DFT results

2H-ScCuO2, Ce dopant on a Sc site, on 1 of 8 sublattice sites by DFT (PBEsol) -> cell parameter a 3.270 Å, unit-cell parameter c 11.27 Å, ⟨dNN⟩ (dopant site, 6-fold coordination) 2.285 Å, ΔV/V (per-atom volumes) 4.104 %
Ga3Al4P7 in R3 by HSE06 hybrid DFT -> cell parameter a 10.24 Å, unit-cell parameter c 9.478 Å
tetragonal Ir2RhGa4 in I4/mmm, #139 by r2SCAN meta-GGA -> cell parameter a 6.038 Å, unit-cell parameter c 5.830 Å
Zn3Ta2O8 in C2/c, La substituting for Ta, 1 in 4 by DFT (PBEsol) -> cell parameter a 9.028 Å, unit cell dimension b 8.556 Å, unit-cell parameter c 9.752 Å, ⟨dNN⟩ (dopant site, 6-fold coordination) 2.356 Å, ΔV/V (per-atom volumes) 4.309 %